* CoCa (No. 166): r2SCAN+rVV10 plasma frequency 2.76 eV, rms Fermi velocity 3.76 ×10⁵ m/s, resistivity times mean free path 27.7 ×10⁻¹⁶ Ω m², lowest plasma frequency 0.37 eV, highest plasma frequency 3.37 eV, resistivity times mean free path along best axis 18.6 ×10⁻¹⁶ Ω m²
* C9H10ClNO2 (P-1): r2SCAN+rVV10 field gradient Vzz (N) 2.23 ×10²¹ V/m², field gradient's asymmetry (N) 0.52, quadrupole coupling size (N) 1.10 MHz, highest NQR line (N) 0.973 MHz, field gradient Vzz (Cl) -1.77 ×10²¹ V/m², field gradient's asymmetry (Cl) 0.48
* Ac₅NaS₈ (No. 82): r2SCAN+rVV10 mean Bader basin volume (Na) 10.0 Å³, mean Bader basin volume (Ac) 23.6 Å³, mean Bader basin volume (S) 29.4 Å³
* AuMnZr₂ (No. 123): r2SCAN colour CIELAB (L*) 80, colour CIELAB (a*) -1, colour CIELAB (b*) 10, colour CIELAB (C*) 10
* SnPdGe (No. 216): r2SCAN unscreened plasma energy of free electrons 6.55 eV, lowest plasmon 13.93 eV, plasmonic quality −ε1/ε2 at 633 nm 0.24, sunlight absorbed by an opaque piece 33 %, daylight through a 10 nm film 18 %, mean interband ε2 from 800 to 2500 nm 32
* Al₁₃Cr₄Si₄ (No. 216): r2SCAN bulk modulus 121 GPa
* C₁₂H₁₁BrN₂O (No. 2): r2SCAN+rVV10 shifted to the HSE06 gap refractive index at long wavelengths 1.91, electronic permittivity 3.65, refractive index at 589 nm 2.06, birefringence at long wavelengths 0.758, birefringence at 589 nm 1.050, onset of direct absorption at 1 per μm 3.04 eV
* SnKCsTeSe₂ (No. 2): r2SCAN+rVV10 electrons per atom (filled shells, Sn 5p) 2.2, electrons per atom (filled shells, Te 5s) 1.8, band centre from the valence band top (filled shells, Te 5s) -10.34 eV, electrons per atom (filled shells, Te 5p) 4.5, band centre from the valence band top (filled shells, Te 5p) -1.68 eV, electrons per atom (filled shells, Se 4p) 4.9
* VNiFr₂S₄ (No. 70): r2SCAN+rVV10 electron mass (along c) 16 m_e, electron mass (along a) 17 m_e, electron mass (along b) 25 m_e
* Cr₂Cs₃I₉ (No. 167): r2SCAN+U+rVV10 electrons per atom (filled shells, Cs 5p) 6.0, band centre from the valence band top (filled shells, Cs 5p) -7.57 eV, electrons per atom (filled shells, Cr 3d) 4.7, band centre from the valence band top (filled shells, Cr 3d) -2.38 eV, electrons per atom (filled shells, I 5p) 5.4, band centre from the valence band top (filled shells, I 5p) -1.61 eV
* LaSi₂ (No. 12): r2SCAN states at the Fermi level per eV per atom of its element (La 5d) 0.36, states at the Fermi level per eV per atom of its element (La 4f) 0.056, states at the Fermi level per eV per atom of its element (Si 3p) 0.095
* MgTl₂Cs₂Br₆ (No. 12): r2SCAN+rVV10 mean electron effective mass 0.71 electron masses
* AsSe5 (Cm): r2SCAN+rVV10 electrons per atom (filled shells, As 4s) 1.8, band centre from the Fermi level (filled shells, As 4s) -10.79 eV, electrons per atom (filled shells, As 4p) 2.8, electrons per atom (filled shells, Se 4p) 4.1, band centre from the Fermi level (filled shells, Se 4p) -3.21 eV
* SnInRh₂ (No. 123): r2SCAN mean Bader charge (Rh) -0.67 e, mean Bader charge (In) 0.72 e, mean Bader charge (Sn) 0.62 e
* Tl2ReBr6 (Fm-3m): r2SCAN+rVV10 formation energy -0.7 eV per atom
* Sn₃Al₃La₂ (No. 47): r2SCAN elastic constant (C11) 87.6 GPa, elastic constant (C12) 41.2 GPa, elastic constant (C13) 48.5 GPa, elastic constant (C22) 90.6 GPa, elastic constant (C23) 54.6 GPa, elastic constant (C33) 65.0 GPa
* Au₄Pd₈La (No. 139): r2SCAN resistivity times mean free path along worst axis 20.2 ×10⁻¹⁶ Ω m²
* PdMo₂Ti₃ (No. 123): r2SCAN formation energy -0.3 eV per atom
* In₃NiMg (No. 11): r2SCAN electrons per atom (filled shells, Ni 3d) 9.0, band centre from the Fermi level (filled shells, Ni 3d) -1.79 eV, electrons per atom (filled shells, In 5s) 1.2, band centre from the Fermi level (filled shells, In 5s) -5.80 eV, electrons per atom (filled shells, In 5p) 2.3, band centre from the Fermi level (filled shells, In 5p) -3.45 eV
* CuPtCa₂N (No. 123): r2SCAN volume 18 Å³ per atom
* Fe3CoAl4 (P4/mmm): r2SCAN elastic constant (C11) 304 GPa, elastic constant (C12) 58.3 GPa, elastic constant (C13) 98.1 GPa, elastic constant (C33) 203 GPa, elastic constant (C44) 106 GPa, elastic constant (C66) 114 GPa
* Ga₂InSr₃Ba₃ (No. 189): r2SCAN quadrupole coupling size (Sr) 15.9 MHz, highest NQR line (Sr) 2.58 MHz, field gradient Vzz (In) -6.43 ×10²¹ V/m², field gradient's asymmetry (In) 0.08, quadrupole coupling size (In) 120 MHz, highest NQR line (In) 20.0 MHz
* SnGe₂Si (No. 122): r2SCAN hole mass (in the ab plane) 0.27 m_e, hole mass (along c) 0.25 m_e
* SnIn₄AgSe₈ (No. 160): r2SCAN+rVV10 mean Bader charge (Ag) 0.35 e, mean Bader charge (In) 1.21 e, mean Bader charge (Sn) 1.19 e, mean Bader charge (Se) -0.80 e
* Al₂SrO₄ (No. 178): r2SCAN gap slope with pressure 46.5 meV/GPa, calculated gap slope with log volume -4.46 eV, calculated least direct gap slope with log volume -4.46 eV, hydrostatic bulk modulus 95.8 GPa
* Ru₂CaSrSi₂ (No. 99): r2SCAN elastic constant (C11) 177 GPa, elastic constant (C12) 55.2 GPa, elastic constant (C13) 31.3 GPa, elastic constant (C33) 39.4 GPa, elastic constant (C44) 31.4 GPa, elastic constant (C66) 85.5 GPa
* MnFr₂F₄ (No. 139): r2SCAN+U net magnetic moment 0.0 μB per atom
* Ba2CeSnO6 (Fm-3m): r2SCAN mean Bader charge (Ba) 1.59 e, mean Bader charge (Ce) 2.32 e, mean Bader charge (Sn) 2.54 e, mean Bader charge (O) -1.34 e
* Zn₃AuPtRhZr₃ (No. 174): r2SCAN mean Bader basin volume (Zr) 14.0 Å³, mean Bader basin volume (Rh) 22.3 Å³, mean Bader basin volume (Pt) 24.6 Å³, mean Bader basin volume (Au) 23.1 Å³, mean Bader basin volume (Zn) 14.8 Å³
* Al₂CO (No. 33): r2SCAN mean electron effective mass 0.30 electron masses
* Ba2PtBi2 (C2/m): r2SCAN+rVV10 mean interband ε2 from 800 to 2500 nm 16
* NiLi₂P₂S₆ (No. 149): r2SCAN electrons per atom (filled shells, Ni 3d) 8.5, band centre from the valence band top (filled shells, Ni 3d) -2.23 eV, electrons per atom (filled shells, P 3p) 2.9, electrons per atom (filled shells, S 3p) 4.7, band centre from the valence band top (filled shells, S 3p) -2.84 eV